Calculated properties

amorphous InGaZnO4, In atom (bonded to 5 O and 1 H; to 6 O without the defect; 2.07 Å from the defect) at an O vacancy holding one H (charge +1; as H on metal; the missing O was bonded to 1 In and 3 Zn; nearest metals Zn at 1.8 Å, Zn at 2.0 Å, In at 2.2 Å, Zn at 2.6 Å and Ga at 3.3 Å); r²SCAN (remark: not checked against measurements; a learned potential made the glass; without the cell's charged background, about 0.2 eV higher per unit of positive charge; with the core hole its sign may differ); initial-state In 1s binding-energy shift (relative to its element's mean in the defect-free film): 0.37 eV; initial-state In 1s binding-energy shift (relative to the same atom without the defect): 0.48 eV
In-Ga-Zn oxide (amorphous, 2:1:1 metal atomic ratio), In atom (bonded to 6 O; 3.84 Å from the defect) at an O vacancy holding two H (charge +2; as one H on metal and a hydroxyl; the missing O was bonded to 2 In and 2 Zn; nearest metals Zn at 1.9 Å, In at 2.2 Å, In at 2.2 Å, Zn at 2.6 Å and Zn at 3.5 Å); r²SCAN (remark: not checked against measurements; a learned potential made the glass; without the cell's charged background, about 0.2 eV higher per unit of positive charge; with the core hole its sign may differ); initial-state In 1s binding-energy shift (relative to its element's mean in the defect-free film): 0.03 eV; initial-state In 1s binding-energy shift (relative to the same atom without the defect): 0.15 eV
a-In₂O₃, In atom (bonded to 5 O; 3.48 Å from the defect) at an O vacancy (charge +2; the missing O was bonded to 3 In; nearest metals In at 2.1 Å, In at 2.1 Å, In at 2.3 Å, In at 3.5 Å and In at 3.6 Å); r²SCAN (remark: not checked against measurements; a learned potential made the glass; includes a lasting rearrangement of the glass; without the cell's charged background, about 0.2 eV higher per unit of positive charge; with the core hole its sign may differ); initial-state In 1s binding-energy shift (relative to its element's mean in the defect-free film): 0.17 eV; initial-state In 1s binding-energy shift (relative to the same atom without the defect): 0.29 eV
amorphous In-Ga-Zn oxide (In:Ga:Zn = 1:2:1), In atom (bonded to 6 O; 3.21 Å from the defect) at interstitial H (charge -1; as H on metal; nearest metals In at 1.8 Å, In at 2.6 Å, In at 3.2 Å, In at 3.4 Å and Ga at 3.4 Å); r²SCAN (remark: not checked against measurements; a learned potential made the glass; usually not the lowest form at this charge; without the cell's charged background, about 0.2 eV higher per unit of positive charge; with the core hole its sign may differ); initial-state In 1s binding-energy shift (relative to its element's mean in the defect-free film): -0.57 eV; initial-state In 1s binding-energy shift (relative to the same atom without the defect): 0.17 eV